Computed values

With r²SCAN, we obtain for a gallium substitutional on mercury (Ga_Hg) (site 3 of 4) in CdHg2Te3 (P3m1) (substituted fraction x = 1/12) a theoretical HOMO-LUMO gap of 0.000 eV.